Q: What does HSE06 give for Zn-site Hf with added H close to the a-HfO₂/a-InGaZn₄O₇ interface (d_int = 2.1 Å (in a-InGaZn₄O₇, from interface #1)) (remark: one site in one model; not checked against measurements)?
A: The binding energy (positive if bound) relative to interstitial H 5.8 Å into the amorphous InGaZn₄O₇, Fermi level at the VBM of amorphous InGaZn₄O₇ is 0.58 eV and the energy to release H to an interstitial site 5.8 Å into amorphous InGaZn₄O₇, Fermi level at the CBM of amorphous InGaZn₄O₇ is 0.58 eV.